DFT results

Q: What does DFT (r2SCAN) give for the Mössbauer hyperfine parameters of 197Au in Pd3Au3In (space group R-3m, No. 166)?
A: The Au quadrupole splitting is 1.86 mm/s, the electric field gradient Vzz at Au is 17.4 ×10²¹ V/m² and the electric field gradient asymmetry η at the gold nucleus is 0.13.

Q: What does r2SCAN+rVV10 give for the 197Au Mössbauer spectrum of K5AuAs2 (space group P63/mmc)?
A: The Au quadrupole splitting is -5.97 mm/s, the electric field gradient Vzz at Au is -56.3 ×10²¹ V/m² and the electric field gradient asymmetry η at the gold nucleus is 0.00.

Task: estimate the DFT (r2SCAN) result for the Mössbauer hyperfine parameters of 193Ir in CaNiIr2Ga4 (space group R-3m, No. 166).
Answer: Ir quadrupole splitting 0.11 mm/s

Task: estimate the DFT (r2SCAN) result for the Mössbauer hyperfine parameters of 193Ir in Ir2VSi (space group P4/mmm, No. 123).
Answer: Ir quadrupole splitting -0.40 mm/s, electric field gradient Vzz at Ir -2.34 ×10²¹ V/m² and electric field gradient asymmetry η at the iridium nucleus 0.82

Task: estimate the DFT (r2SCAN) result for the 193Ir Mössbauer spectrum of ScIr3Ge7 (space group R-3c).
Answer: Ir quadrupole splitting 1.09 mm/s, electric field gradient Vzz at Ir 6.77 ×10²¹ V/m² and electric field gradient asymmetry η at the iridium nucleus 0.53

Task: estimate the DFT (r2SCAN) result for the Mössbauer hyperfine parameters of 197Au in Ba6PtAu2 (space group P2_1/c, No. 14).
Answer: Au quadrupole splitting -1.22 mm/s, electric field gradient Vzz at Au -11.5 ×10²¹ V/m² and electric field gradient asymmetry η at the gold nucleus 0.03

Q: What does DFT (r2SCAN) give for the Mössbauer hyperfine parameters of 193Ir in Na2PtIr2Se6 (space group C2/m, No. 12)?
A: The Ir quadrupole splitting is 1.61 mm/s, the electric field gradient Vzz at Ir is 10.3 ×10²¹ V/m² and the electric field gradient asymmetry η at the iridium nucleus is 0.24.

Q: What does DFT (r2SCAN) give for the Mössbauer hyperfine parameters of 193Ir in La2IrSi3 (space group P6/mmm, No. 191)?
A: The Ir quadrupole splitting is 6.75 mm/s, the electric field gradient Vzz at Ir is 43.8 ×10²¹ V/m² and the electric field gradient asymmetry η at the iridium nucleus is 0.00.